At the r2SCAN+rVV10 level, monoclinic SiAs [#12] (at 300 K) shows a frequency below which heat is carried (50%) of 61 cm-1 and a frequency below which heat is carried (90%) of 132 cm-1.
At the DFT (r2SCAN) level, CaGeO3 wollastonite [P-1] (at 300 K) shows a frequency below which heat is carried (50%) of 46 cm-1 and a frequency below which heat is carried (90%) of 157 cm-1.
At the r2SCAN+U level, YCrSeO6 [P-31c] (at 300 K) shows a frequency below which heat is carried (50%) of 91 cm-1 and a frequency below which heat is carried (90%) of 253 cm-1.
According to DFT (r2SCAN), schafarzikite-type ZnSb₂O₄ (at 300 K) has a frequency below which heat is carried (50%) of 43 cm-1 and a frequency below which heat is carried (90%) of 292 cm-1.
At the DFT (r2SCAN) level, AgInW₂O₈ [#15] (at 600 K) shows a frequency below which heat is carried (50%) of 54 cm-1 and a frequency below which heat is carried (90%) of 474 cm-1.
According to DFT (r2SCAN), MgP₂ [#64] (at 300 K) has a frequency below which heat is carried (50%) of 68 cm-1 and a frequency below which heat is carried (90%) of 178 cm-1.
At the r2SCAN+rVV10 level, BaSbBr [P21/m] (at 300 K) shows a frequency below which heat is carried (50%) of 55 cm-1 and a frequency below which heat is carried (90%) of 99 cm-1.
At the r2SCAN+rVV10 level, In₂VTe₄ [#164] (at 300 K) shows a frequency below which heat is carried (50%) of 33 cm-1 and a frequency below which heat is carried (90%) of 68 cm-1.